DFT results

In3LaMg4 (P4/mmm)
functional: PET-OMat-S (machine-learned potential)
GH: 21.13 GPa
Young's modulus E in the Hill approximation: 54.06 GPa
elastic stiffness constant C11: 65.65 GPa
elastic stiffness constant C12: 26.40 GPa
elastic stiffness constant C13: 30.36 GPa
elastic stiffness constant C33: 61.78 GPa

Hf2TiVO8 (Imm2)
functional: DFT (PBEsol)
magnetization M: 0.08 μB/atom

Pd6CoFe (P4/mmm), (001) in-plane biaxial strain of -2.25%
functional: EAM (force field)
cell volume per atom: 13.8 Å³/atom

NiCo3 (P-6m2), at p = 16 GPa
functional: DFT (PBEsol)
relative volume change: -5.590 %

FeRhNi4 (Amm2)
functional: r2SCAN meta-GGA
magnetization M: 1.13 μB/atom

ordered In0.625Ga0.375Se (P3m1)
functional: r2SCAN+D3(BJ)
mh* (harmonic average over directions): 0.330 m₀

Ni2MnV (I4/mmm)
functional: DFT (PBEsol)
remark: doubtful; without LO-TO splitting
maximum zone-center phonon frequency (no LO-TO splitting): 287 cm⁻¹

CuPtBa2 (P21/m)
functional: r2SCAN meta-GGA
cell volume per atom: 30.8 Å³/atom